Simulation summary

Compound; Symmetry; Case; Theory; Remark; Result
Cs2TiF2Br4; C2/m; -; r2SCAN meta-GGA; -; "lattice parameter along the a axis 12.74 Å; b-axis lattice constant 7.580 Å; c-axis length 7.563 Å; mass density 3.781 g/cm^3; nearest-neighbor distance averaged over all atoms 2.442 Å; β (conventional cell) 126.1 deg"
C15 Fe2La; Fd-3m, No. 227; -; HSE06 hybrid DFT; -; E_form 0.24 eV per atom
ordered Ba0.5Sr0.5Se0.75Te0.25; I4/mmm, No. 139; at 8 GPa; HSE06 hybrid DFT; -; "lattice parameter along the a axis 6.282 Å; c-axis length 12.44 Å; mass density 5.508 g/cm^3; nearest-neighbor distance averaged over all atoms 3.077 Å; shortest Ba–neighbor distance in the first coordination shell 3.111 Å; longest Ba bond length in the first coordination shell 3.141 Å"
Cl6K2NaY; R-3, No. 148; -; LC-ωPBE; -; calculated bandgap energy 12.12 eV
CGaHfNb; Pm, No. 6; on the lattice of TaNbGaC; r2SCAN meta-GGA; -; DOS near E_F (about ±0.2 eV) 0.355 states/eV per atom
C26H16O2; P2_1/c, No. 14; +1% biaxial strain in the (010) plane; B1WC; -; calculated bandgap energy 2.69 eV
MoPd4; I4/m, No. 87; +1% biaxial strain in the (001) plane; MEAM (force field); -; "elastic strain energy 1.490 meV per atom; average in-plane stress (tensile positive) 1.544 GPa"
Mn3Ni2Pt; Cmmm, No. 65; -; DFT (PBEsol); not the ground state; volume 12.8 Å³/atom